| compound | case | functional | remark | integrated spin magnetization in the atom's Voronoi volume [electrons] |
|---|---|---|---|---|
| monoclinic hafnium oxide | Sc(Hf)–Si(Hf) complex, charge 0, spin 1/2, about C1 symmetry, nucleus: Hf with 7 O at 2.03 to 2.25 Å, 2.21 Å from the atom with the most spin | r²SCAN on HSE06 geometries | a lower, rearranged state exists | -0.014 |